DFT results

r2SCAN predicts that NaCuV₂O₆ in R-3 has a magnetic moment per atom of 0.0 μB/atom.
r2SCAN0 predicts that K₂LiScF₆ in P-3m1 has a magnetic moment per atom of 0.0 μB/atom.
r2SCANh predicts that WSeS in R3m has a magnetic moment per atom of 0.0 μB/atom.
PBEsol gives MgAu2RhO4 in P2/m a magnetic moment per atom of 0.0 μB/atom.
PBE predicts that Ag₂BaHg₂O₄ in P4/nbm has a magnetic moment per atom of 0.0 μB/atom.
r2SCAN+rVV10 predicts that Pb2MnO4 in Fmm2 has a magnetic moment per atom of 0.0 μB/atom.
r2SCAN gives Ti₄Al₂CN in P-3m1 a magnetic moment per atom of 0.0 μB/atom.
HSEsol gives SrAgP in P-6m2 a magnetic moment per atom of 0.0 μB/atom.
r2SCAN gives Pb₃O₂S in I4/mmm a magnetic moment per atom of 0.0 μB/atom.
r2SCAN gives NaVSb in Pmma a magnetic moment per atom of 0.0 μB/atom.
PBE gives Y₄Pt₃As₄ in Imm2 a magnetic moment per atom of 0.0 μB/atom.
r2SCAN+U predicts that MnTi₅Ta₂O₁₆ in Pmmm has a magnetic moment per atom of 0.0 μB/atom.
r2SCAN+U gives Li₄CoFe₃O₈ in P-4m2 a magnetic moment per atom of 0.0 μB/atom.
Experimentally, Y2Co17 (R-3m) has a saturation moment per atom of 1.42 μB (Th2Zn17 type). r2SCAN predicts that Y2Co17 in R-3m has a magnetic moment per atom of 1.5 μB/atom.
r2SCAN gives ScCo₂Sn₃ in P-4m2 a magnetic moment per atom of 0.0 μB/atom.
r2SCAN predicts that Sm₂Mg₃Hg in R-3m (remark: 4f moments left out) has a magnetic moment per atom of 0.0 μB/atom.
r2SCAN+rVV10 predicts that KNiSb in P63/mmc has a magnetic moment per atom of 0.0 μB/atom.
r2SCAN predicts that Ni6Ga2Al5 in P4/mmm has a magnetic moment per atom of 0.0 μB/atom.
r2SCAN+rVV10 predicts that CsAgCdSe2 in Cmme has a magnetic moment per atom of 0.0 μB/atom.
PBE0 predicts that BaWO₄ in I-4 has a magnetic moment per atom of 0.0 μB/atom.
r2SCAN+rVV10 gives PtI₄ in I4₁/a a magnetic moment per atom of 0.0 μB/atom.
r2SCAN+U predicts that BaMn3O4 in Ama2 has a magnetic moment per atom of 0.0 μB/atom.
r2SCAN+rVV10 gives Sm₃Mg₂N₅S₂ in P4/nmm (remark: 4f moments left out) a magnetic moment per atom of 0.0 μB/atom.
r2SCAN gives Y2Fe2B2C in C2/m a magnetic moment per atom of 0.0 μB/atom.
r2SCANh gives K3ZnPH2 in Imm2 a magnetic moment per atom of 0.0 μB/atom.
r2SCAN+U gives Co₄Fe₅Ge₃O₁₆ in Pm a magnetic moment per atom of 0.0 μB/atom.
r2SCAN gives Fe₄Co₂BP₂ in Amm2 a magnetic moment per atom of 1.1 μB/atom.
r2SCAN+U predicts that AlCrO₃ in R-3 has a magnetic moment per atom of 0.0 μB/atom.
r2SCAN gives CaLaSi in I4/mmm a magnetic moment per atom of 0.0 μB/atom.
r2SCAN+rVV10 predicts that Eu2AsI in R-3m has a magnetic moment per atom of 3.5 μB/atom.
r2SCAN+rVV10 gives RbTlBr₃ in P2₁/m a magnetic moment per atom of 0.0 μB/atom.
r2SCAN gives NaNbB₂O₆ in Pna2₁ a magnetic moment per atom of 0.0 μB/atom.